DFT results

- amorphous hafnium silicate/crystalline HfZr interface, interfacial oxygen 4.5 nm⁻²: DFT-r2SCAN (remark: a learned potential made the glass; this method failed its lab check) effective work function 3.736 eV
- largely disordered LuRu on amorphous HfO2: DFT-r2SCAN (remark: a learned potential made the glass; this method failed its lab check) effective work function 3.547 eV